{"compound": "LiZn2ScO4 (lithium zinc scandium oxide)", "space_group": "R-3m, #166", "method": "a calculation of effective masses (r²SCAN on HSE06's structure, without spin-orbit coupling)", "average effective mass of holes [mₑ]": 2.18, "electron density-of-states effective mass [mₑ]": 0.39, "minimum directional electron effective mass [mₑ]": 0.37, "maximum directional electron effective mass [mₑ]": 0.44, "vertical energy gap from the conduction band edge to the next band up [eV]": 1.21, "hole DOS mass [mₑ]": 3.99}
{"compound": "Ca3Al2As4", "space_group": "C2/c", "method": "r²SCAN+rVV10, averaged at 300 K", "average effective mass of holes [mₑ]": 0.34}
{"compound": "chalcopyrite AgGaSe2", "method": "r²SCAN+rVV10, averaged at 300 K", "average effective mass of holes [mₑ]": 0.55}
{"compound": "CI2Y2", "space_group": "R-3m, #166", "method": "r²SCAN+D4, averaged at 300 K", "average effective mass of holes [mₑ]": 0.79}
{"compound": "Ba2KOSb", "space_group": "P4/mmm, #123", "method": "r²SCAN+rVV10, averaged at 300 K", "average effective mass of holes [mₑ]": 0.34}
{"compound": "Br2CLu2", "space_group": "P-3m1, #164", "method": "a calculation of effective masses (r²SCAN on HSE06+D3's structure, without spin-orbit coupling)", "average effective mass of holes [mₑ]": 1.59, "electron density-of-states effective mass [mₑ]": 1.44, "electron effective mass along the lightest direction (r2SCAN) [mₑ]": 0.33, "maximum directional electron effective mass [mₑ]": 1.95, "vertical energy gap from the conduction band edge to the next band up [eV]": 3.82, "hole DOS mass [mₑ]": 2.92}
{"compound": "ClHfInS4", "space_group": "Pmmn, #59", "method": "r²SCAN+rVV10, averaged at 300 K", "average effective mass of holes [mₑ]": 1.01}
{"compound": "FeO2 (iron oxide)", "space_group": "Ima2, #46", "method": "r²SCAN, averaged at 300 K", "average effective mass of holes [mₑ]": 2.373}
{"compound": "SrZn2O3 (strontium zinc oxide)", "space_group": "Immm, #71", "method": "r²SCAN, averaged at 300 K", "average effective mass of holes [mₑ]": 1.18}
{"compound": "Rb2AgPdCl5 (rubidium silver palladium chloride)", "space_group": "I4mm, #107", "method": "a calculation of effective masses (r²SCAN on HSE06's structure, without spin-orbit coupling)", "average effective mass of holes [mₑ]": 1.23, "electron density-of-states effective mass [mₑ]": 2.39, "minimum directional electron effective mass [mₑ]": 0.98, "maximum directional electron effective mass [mₑ]": 5.44, "vertical energy gap from the conduction band edge to the next band up [eV]": 3.59, "hole DOS mass [mₑ]": 1.52}
{"compound": "K2Hg3Se4 (potassium mercury selenide)", "space_group": "Ibam, #72", "method": "r²SCAN+rVV10, averaged at 300 K", "average effective mass of holes [mₑ]": 1.70}
{"compound": "BaMn2P2", "space_group": "I4/mmm", "method": "r²SCAN, averaged at 300 K", "average effective mass of holes [mₑ]": 1.13}